interstitial H in amorphous In-Sn oxide (In:Sn = 5:1); hybrid DFT (HSE06) (remark: a learned potential made the glass; probably too shallow; leaves out levels buried in the valence band); site-to-site standard deviation of the filled Kohn-Sham H level, q = -1: 0.22 eV